First-principles data

| compound | space group | system | method | calculated min. direct gap [eV] |
|---|---|---|---|---|
| C2H2N2S | Pnma | - | PBE0 | 3.905 |
| C22H12S2 | P21 | at 6 GPa | M06-SX | 1.948 |
| SrHSeBr | Cmc2$_{1}$, No. 36 | using the BaHSeBr cell parameters | HSE | 4.380 |
| PbCdS2 | P3m1 | - | HSE06@PBE | 2.507 |